DFT results

rock-salt magnesia, substitutional Hf impurity at the Mg site, charge 0, spin 1, about C2h symmetry, nucleus: Mg with 6 O at 2.07 to 2.11 Å, 3.05 Å from the atom with the most spin, mean of 2 alike by DD-PBE0 on HSE06 geometries (remark: the isotropic part lacks core polarization) -> isotropic ²⁵Mg hyperfine coupling a -1.61 MHz, axial ²⁵Mg hyperfine coupling b (A∥ = a + 2b) -0.11 MHz